Computed values

| compound | space group | method | remark | result |
|---|---|---|---|---|
| ordered Cs0.25K0.25Rb0.5CaAs | #107 | r²SCAN+rVV10 | doubtful | orientationally averaged effective hole mass (harmonic average) 1.349 mₑ |
| ordered Mg0.4Cd0.6Se0.4Te0.6 | #44 | r²SCAN+rVV10 | - | orientationally averaged effective hole mass (harmonic average) 0.359 mₑ |
| Lu2SbPO8 | P-42m | WC | doubtful | orientationally averaged effective hole mass (harmonic average) 3.083 mₑ |
| ZnCd2In3P3Se3 | #8 | HSE06 hybrid DFT | - | orientationally averaged effective hole mass (harmonic average) 0.212 mₑ; mixing enthalpy with respect to R3m CdInPSe and R3m ZnInPSe -1.23 meV atom⁻¹ |
| Al4NPAs2 | #121 | r2SCAN meta-GGA | doubtful | orientationally averaged effective hole mass (harmonic average) 0.377 mₑ |
| KNa2P | #225 | DFT-LDA | - | orientationally averaged effective hole mass (harmonic average) 0.257 mₑ |
| HgGa4P4Se | R3m | r²SCAN+SOC | - | orientationally averaged effective hole mass (harmonic average) 0.298 mₑ |
| ordered MgS0.8Se0.2 | #139 | DFT-LDA | - | orientationally averaged effective hole mass (harmonic average) 0.458 mₑ; G_VRH 55.52 GPa; modulus of elasticity (Hill average) 135.1 GPa; elastic stiffness coefficient c11 153.2 GPa; elastic stiffness coefficient c12 44.16 GPa |